DFT results

We ran AM05 on a (101̄0) slab of Hf₃In₃Pd₂ (P6̄2m) (6.4 Å thick layer) (remark: doubtful: it includes the strain energy of another functional's geometry) and found that its surface energy γ is 1.95 J/m².
When InRhRuTi (F4̄3m) is calculated with r2SCAN, the unit-cell edge length a is 6.264 Å.
We ran r²SCAN+SOC on NSb₂Sr₄ (I4/mmm) and found that its computed band gap E_g is 0.00 eV.
When a neutral vacant Mo site in a sheet of ordered W₀.₅Mo₀.₅S₂ (24-atom supercell) is calculated with HSE06, the thickness between the outermost atoms is 3.158 Å, the mean radial displacement of the defect's first coordination shell (positive outward) is 0.090 Å and the largest host-atom relaxation distance is 0.127 Å.
We ran PBEsol on a substitutional Fe impurity at the Cr site in CrNbPt₆ (P4/mmm) (on 1 of 4 sublattice sites) and found that its density of states N(E) averaged over approximately E_F ± 0.4 eV is 0.837 states/eV per atom, its spin polarization around the Fermi energy is 24.90 %, its cell spin magnetic moment is 15.19 μB and its maximum spin magnetic moment on a single atom is 3.364 μB.
We ran PBEsol on IrSi₂Y₂ (P4/mbm) and found that its average volume per atom is 18.4 Å^3/atom.
When a slab cut parallel to the (100) plane of Au₅Ni (thickness ≈ 13 Å, indexed as {100} in the underlying tetragonal cell) is calculated with HSE06, the density of states N(E) averaged over approximately E_F ± 0.2 eV is 0.341 states/eV per atom.
When a (010) slab of AuSe₃SrY (P2₁/m) (6.1 Å thick layer) is calculated with HSE12, the IP is 5.10 eV.
When a (010) slab of FePd₅ (Cmmm) (22.9 Å thick layer) is calculated with HSE06, the computed band gap E_g is 0.00 eV.
We ran PBEsol on a (112̄0) slab of ordered Mg₀.₂₅Cd₀.₇₅Se₀.₂₅Te₀.₇₅ (P3m1) (6.8 Å thick layer) and found that its IP is 5.63 eV.
We ran LDA on a substitutional Zr impurity at the Mn site in GaGeMn (P4/nmm) (x_Zr = 25%) and found that its density of states N(E) averaged over approximately E_F ± 0.4 eV is 0.542 states/eV per atom, its spin polarization around the Fermi energy is -10.80 %, its cell spin magnetic moment is 8.806 μB and its maximum spin magnetic moment on a single atom is 3.269 μB.
We ran PBEsol on Ge₄Y₅ (C2/m) and found that its E_f is -0.89 eV atom⁻¹.
We ran r2SCAN on a (010) slab of BaBr₂HgO₂Pb (Cm) (6.2 Å thick layer) and found that its EA is 2.43 eV.
When a substitutional Tl impurity at the Al site (site 2 of 3) in Al₄Cu₃La₂Pt (P4̄m2) (on 1 of 16 sublattice sites) is calculated with vdW-DF3-opt1 (remark: doubtful: it includes the strain energy of another functional's geometry), the ΔE_sub is 0.83 eV.
When BaNiO₄Sr (Cmcm) is calculated with PET-OMat-S (machine-learned potential), the G_VRH is 41.86 GPa, the modulus of elasticity (Hill average) is 108.4 GPa, the highest zone-center phonon frequency of the computed cell is 463.2 cm-1, the Ba₂NiO₄–Sr₂NiO₄ mixing energy (I4/mmm endmembers as reference) is 15.60 meV/atom, the Poisson's ratio (Voigt–Reuss–Hill average) is 0.294 and the aggregate compressional wave velocity V_P is 5.027 km s⁻¹.
We ran HSE06 on a slab cut parallel to the (110) plane of IrMnTiZn (around 8 angstroms thick, outermost titanium swapped out for tantalum) (remark: doubtful) and found that its WF is 4.65 eV.